{"compound": "a free-standing (-101) film of 8 cation layers cut from monoclinic (P21/c) ZrO2", "system": "with 1 HCl taken up on each face per 35 Å² cell", "method": "r2SCAN+rVV10", "remark": "not checked against measurements; sensitive to the arrangement of H; the k-mesh can miss a band edge", "bulk-referenced electron affinity (average of the two surfaces) [eV]": 4.01}
{"compound": "free-standing (110) slab of polar orthorhombic (Pca21) Hf0.5Zr0.5O2 with 8 cation layers", "system": "P ∥ c, alt. Hf/Zr planes, O swapped for 2 Cl on both sides, 1× per side per 37 Å²", "method": "r2SCAN+rVV10", "remark": "not checked against measurements; the k-mesh can miss a band edge", "bulk-referenced electron affinity (average of the two surfaces) [eV]": 4.29}